When monoclinic ScVO8Se2 in P21/c is calculated with r²SCAN, the bulk modulus B_0 is 42 GPa. When cubic Sn3PbTe4 in Pm-3m is calculated with GW (G0W0 from HSE06), the QP weight at the VBM is 0.77 and the renormalisation factor Z at the conduction-band minimum is 0.77. When CuMgF5 in Immm is calculated with r²SCAN shifted to the HSE06 gap, the photon energy at which the direct absorption coefficient reaches 1 μm⁻¹ is 3.98 eV, the calculated optical absorption onset relative to E_g is 0.05 eV, the photon energy at which the direct absorption coefficient reaches 10 μm⁻¹ is 4.09 eV, the direct optical absorption coefficient α at λ = 589 nm is 0.00 per μm and the limiting efficiency of a 0.5-micrometre-thick solar cell based on the direct absorption spectrum is 0.0 %. We ran r²SCAN on tetragonal Au2Hf3 in I4/mmm and found that its modulus of rigidity is 56.5 GPa, its Young's modulus is 148 GPa, its Poisson's ratio σ is 0.31, its D_calc is 15.4 g/cc, its B is 133 GPa and its universal anisotropy is 1.1. When triclinic Ag2RbTeCl8 in P-1 is calculated with r²SCAN+rVV10 shifted to the HSE06 gap, the n(589 nm) at 39° from c is 1.88, the refractive index n at 49° from [010] (λ = 589 nm) is 1.99 and the refractive index at 589 nm in a direction 34° from the a axis is 2.18. We ran r²SCAN on NdAuPb in P63/mmc and found that its spectral reflectance R(λ) at 450 nm is 47 %, its spectral reflectance R(λ) at 550 nm is 48 %, its spectral reflectance R(λ) at 633 nm is 54 % and its spectral reflectance R(λ) at 650 nm is 55 %. We ran r²SCAN+rVV10 on Na2CdSnS4 in I-4 and found that its modulus of rigidity is 7.2 GPa, its Young's modulus is 19.9 GPa, its Poisson's ratio σ is 0.38, its D_calc is 3.25 g/cc, its B is 18.7 GPa and its universal anisotropy is 9.2. We ran r²SCAN+U on HgNiOsO6 in P312 and found that its maximum spin moment within an atomic sphere is 1.59 μB. When monoclinic C13H9Cu2IN4 in P21/m is calculated with r²SCAN+rVV10, the electron DOS mass m_de is 1.8 m₀, the effective density of states in the conduction band at room temperature is 6.1e+19 per cm³, the energy separation to the next conduction band is 0.00 eV, the hole eff. mass is 6.4 m₀, the hole density-of-states effective mass is 8.7 m₀ and the effective density of states in the valence band at room temperature is 6.4e+20 per cm³. When triclinic C26H24Cl6N2O2Pt in P-1 is calculated with r²SCAN+rVV10, the average net Bader charge per N atom is -1.37 e, the average net Bader charge per H atom is 0.22 e, the average net Bader charge per Pt atom is 1.09 e, the average net Bader charge per C atom is 0.06 e, the average net Bader charge per O atom is -1.23 e and the average net Bader charge per Cl atom is -0.46 e. When Ni2Pd3Cu in P4/mmm is calculated with r²SCAN, the site-resolved magnetic moment (Ni) is 1.00 μB. We ran r²SCAN+U on rhombohedral Mn3NiO8 in R-3m and found that its abs(C_Q) for Mn is 22.7 MHz and its highest-frequency Mn NQR line is 6.70 MHz. When orthorhombic Zn5AgY6 in Cmmm is calculated with r²SCAN, the worst-axis ρ_0λ is 17.7 ×10⁻¹⁶ Ω m². We ran r²SCAN on tetragonal RuMoV2 in P4/mmm and found that its wavelength of the reflectance dip is 430 nm and its reflectance at the dip is 58 %. When Y6Ir2Sn in Immm is calculated with r²SCAN, the mean imaginary part of the interband dielectric function from 800 to 2500 nm is 34. When triclinic YNpO6H2 in P-1 is calculated with r²SCAN, the C44 is 42.6 GPa, the C55 is 59.5 GPa, the C66 is 26.2 GPa, the C14 is -18.9 GPa, the C15 is -17.7 GPa and the C16 is 4.7 GPa. We ran r²SCAN + spin-orbit coupling on trigonal Cr2YCsO8 in P-3m1 and found that its valence-band spin splitting is 0.00 meV, its k-linear spin-splitting coefficient of the valence band is 0.00 eV Å, its CB spin splitting is 0.00 meV and its conduction-band spin-splitting constant α is 0.00 eV Å. We ran r²SCAN on monoclinic NbCr3Cu2S8 in C2 and found that its average Bader volume of Cu is 13.5 Å^3, its average Bader volume of Cr is 9.7 Å^3, its average Bader volume of Nb is 11.9 Å^3 and its average Bader volume of S is 22.2 Å^3. We ran r²SCAN on tetragonal ZnAu5Mg in P4/mmm and found that its abs(C_Q) for Zn is 4.82 MHz and its highest-frequency Zn NQR line is 1.45 MHz. We ran r²SCAN + spin-orbit coupling on Ag2HgSnTe3S in Cm and found that its valence-band spin splitting is 220 meV, its k-linear spin-splitting coefficient of the valence band is 2.3 eV Å, its CB spin splitting is 98 meV and its conduction-band spin-splitting constant α is 2.2 eV Å. We ran r²SCAN on W2Rh3B5 in Imm2 and found that its C44 is 160 GPa, its C55 is 146 GPa and its C66 is 162 GPa. When Sr2NdCu2NbO8 in I4/mcm is calculated with r²SCAN+U, the net magnetisation without the 4f contribution is 0.00 μB per formula unit. When orthorhombic PtMg5Y in Cmcm is calculated with r²SCAN, the worst-axis ρ_0λ is 30.0 ×10⁻¹⁶ Ω m². When ThRuOsGe2 in I-4m2 is calculated with r²SCAN, the enthalpy of formation is -0.62 eV per atom.